First-principles data

monoclinic ordered Sn0.6Si0.4 [Cm] by BLYP -> N(E) within ~0.4 eV of E_F 0.139 states/eV per atom
Ba2Mg2Ag2AlGa [Pm] by DFT-r2SCAN -> N(E) within ~0.4 eV of E_F 0.580 states/eV per atom, enthalpy of mixing ΔH_mix from the R3m end members BaMgAgGa and BaMgAgAl -0.108 meV atom⁻¹
tetragonal Ti3Mo2Al [P4/mmm] by vdW-DF3-opt1 -> N(E) within ~0.4 eV of E_F 1.042 states/eV per atom
tetragonal Fe2CoNi9 [P4/mmm] by DFT-PBEsol -> N(E) within ~0.4 eV of E_F 1.066 states/eV per atom, DOS spin polarization near E_F -67.33 %, highest spin moment of any atom 2.850 μB
Cs2WClBr5 [I4mm] by DFT-PBEsol -> N(E) within ~0.4 eV of E_F 0.817 states/eV per atom
tetragonal Ca2CoPt3Si4 [P-4m2] by r2SCAN+rVV10 -> N(E) within ~0.4 eV of E_F 0.410 states/eV per atom, DOS spin polarization near E_F 2.32 %, highest spin moment of any atom 1.000 μB
tetragonal Zr3Se2 [I4/mmm], C(Se) center, x_C = 10% by DFT-HSE06 -> N(E) within ~0.4 eV of E_F 0.345 states/eV per atom
face-centered cubic palladium, As(Pd) center, site fraction 1/27 by DFT-r2SCAN -> N(E) within ~0.4 eV of E_F 1.497 states/eV per atom
orthorhombic SrRhAuGa2 [Cmme] by DFT-HSE06 -> N(E) within ~0.4 eV of E_F 0.323 states/eV per atom
tetragonal Ir2Ni3Cu3Al8 [P4mm], V(Cu)⁰ center (next to 8 Al, 5 Cu and 1 Ni), cell size N_atoms = 32 by SCAN+rVV10 -> N(E) within ~0.4 eV of E_F 0.346 states/eV per atom
orthorhombic silicon carbide [Imm2], Si(C)⁰ center (site 3 of 3), cell size N_atoms = 30 by DFT-PBEsol -> N(E) within ~0.4 eV of E_F 0.154 states/eV per atom
triclinic ordered LiSi0.5Ge1.5As3 [P1] by DFT (LDA) -> N(E) within ~0.4 eV of E_F 0.119 states/eV per atom